Se incorporated on the S sublattice in NaCl-type YS (25% Se doping) was studied in HSE06 hybrid DFT, where its electronic density of states near the Fermi level (within about 0.4 eV) equals 0.360 states/eV per atom.
Neutral Ti on the W site (site 1 of 3) in Ta6 Ti1 W5 (space group Immm, No. 71) (24-atom host supercell) was studied in GGA-PBEsol, where its electronic density of states near the Fermi level (within about 0.4 eV) equals 0.972 states/eV per atom.
Within HSE06 hybrid DFT, Zr incorporated on the Y sublattice in Ca1 Ge4 Rh4 Y1 (space group P4/mmm, No. 123) (1/4 substitution) is found to have an electronic density of states near the Fermi level (within about 0.4 eV) of 0.292 states/eV per atom.
Within r2SCAN meta-GGA, Cd incorporated on the Al sublattice in Al2 Nb1 Ru1 (space group P4/mmm, No. 123) (12.5% Cd doping) is found to have an electronic density of states near the Fermi level (within about 0.4 eV) of 0.539 states/eV per atom.
Within r2SCAN meta-GGA, a neutral Ga vacancy in Cu1 Ga1 Se4 Zn2 (space group R3m, No. 160) (32-atom host supercell) is found to have an electronic density of states near the Fermi level (within about 0.4 eV) of 0.301 states/eV per atom.
Pb incorporated on the Ga sublattice in Co1 Ga1 Rh1 Zn1 (space group F-43m, No. 216) (1/8 substitution) was studied in BEEF-vdW, where its electronic density of states near the Fermi level (within about 0.4 eV) equals 0.615 states/eV per atom.
A neutral P vacancy (site 1 of 2) in P3 S4 Y8 (space group C2/m, No. 12) (30-atom host supercell) was studied in r2SCAN+SOC, where its electronic density of states near the Fermi level (within about 0.4 eV) equals 0.405 states/eV per atom.
Al incorporated on the Zn sublattice in Ga1 Ru2 Sc4 Zn1 (space group R-3m, No. 166) (1/4 substitution) was studied in HSE06 hybrid DFT, where its electronic density of states near the Fermi level (within about 0.4 eV) equals 0.418 states/eV per atom.
Fe2 Ge7 Y3 (space group P2/m, No. 10) was studied in mBEEF, where its electronic density of states near the Fermi level (within about 0.4 eV) equals 0.560 states/eV per atom.
Within DFT-LDA, a neutral O vacancy (next to 1 Nb and 1 W) in Ir1 Nb1 O9 W1 (space group P3, No. 143) (36-atom host supercell) is found to have an electronic density of states near the Fermi level (within about 0.4 eV) of 0.352 states/eV per atom.
Within GGA-PBEsol, neutral La on the Cu site in Cu3 Fe4 La1 O12 (space group Im-3, No. 204) (40-atom host supercell) is found to have an electronic density of states near the Fermi level (within about 0.4 eV) of 0.604 states/eV per atom, a spin polarisation near the Fermi level of -25.15 %, a total spin magnetic moment of the cell of 18.9 μB and a max. atomic spin moment m_s of 2.037 μB.
Within DFT-LDA, Fe substituting for Mo in TaMoN (space group P4/nmm) (1 in 8) is found to have an electronic density of states near the Fermi level (within about 0.4 eV) of 0.386 states/eV per atom, a total spin magnetic moment of the cell of 0.002 μB and a max. atomic spin moment m_s of 0.002 μB.